Calculated properties

(001) face of silicon (2×1 structure, rest of the surface covered with H), gain peak (mostly the symmetric stretch of H bonded to B and Si) in the infrared difference spectrum (after less before, reacting groups only, field normal to the surface, 20 cm-1 line width) of the step B2H6(g) → BH3* + BH3(g) (at the two atoms of one dimer (bare Si and bare Si)), simulation cell of 2.4 nm²; r2SCAN+rVV10 (remark: not checked against measurements; this method's intensities are noisy on Si and Ge, and weak ones by twofold or more; the product may have lower forms); infrared intensity per cell of a single line as high as the gain peak: 4.3 km/mol
low-cristobalite SiO2(101) (single-silanol coverage: 4.9 nm⁻²), gain peak (mostly the O-H stretch of hydrogen-bonded OH bonded to Si; the higher in wavenumber of 2 such) in the infrared difference spectrum (after less before, reacting groups only, field normal to the surface, 20 cm-1 line width) of the step O-SiH3* + H2O → O-SiH2(OH)* + H2 (earlier: SiH3(NiPr2) binds at O-H and loses NiPr2 as HNiPr2), simulation cell of 1.6 nm²; r2SCAN+rVV10 (remark: not checked against measurements; the product may have lower forms); infrared intensity per cell of a single line as high as the gain peak: 66 km/mol
hydroxylated m-HfO2(-111) with 2.3 terminal and 2.3 bridging OH groups per nm², gain peak (mostly the O-H stretch of hydrogen-bonded OH bonded to two Hf) in the infrared difference spectrum (after less before, reacting groups only, field normal to the surface, 20 cm-1 line width) of the step OH* + EtSH → SEt* + H2O, simulation cell of 1.3 nm²; r2SCAN+rVV10 (remark: not checked against measurements; the product may have lower forms); infrared intensity per cell of a single line as high as the gain peak: 21 km/mol
β-Si3N4(0001) with NH2 and NH coverages of 6.0 and 6.0 nm⁻², gain peak (mostly the N-H stretch of hydrogen-bonded NH bonded to Hf and Si) in the infrared difference spectrum (after less before, reacting groups only, field normal to the surface, 20 cm-1 line width) of the step N-H* + Hf(MeCp)2Me(OMe) → N-Hf(MeCp)2(OMe)* + CH4, simulation cell of 1.5 nm²; r2SCAN+rVV10 (remark: not checked against measurements; the product may have lower forms); infrared intensity per cell of a single line as high as the gain peak: 60 km/mol